CHGNet 0.3.0 (machine-learned potential) predicts that an isolated sheet of HfPt₃S₃Te₂Se₃ has an E_mix (reference: HfPt₃S₃Se₅ and HfPt₃S₃Te₅ sheets of the same type) of -11.49 meV/atom.

PBEsol predicts that a sheet of HfPt3S3Te4Se has an E_mix (reference: HfPt₃S₃Se₅ and HfPt₃S₃Te₅ sheets of the same type) of 9.125 meV/atom.